{"compound": "NH₂/H-terminated Si(100)-(2×1) (one of each per dimer, all NH₂ on the same side of the dimer row)", "system": "band of the umbrella of CH3 bonded to Si (3 modes per cell) at the reacting site after the step N-H* + SiMe3(NMe2) → N-SiMe3* + HNMe2, slab model with a cell area of 1.2 nm²", "method": "r2SCAN+rVV10", "remark": "the product may have lower forms", "harmonic wavenumber of the band's lowest mode [cm-1]": 1258, "harmonic wavenumber of the band's highest mode [cm-1]": 1269}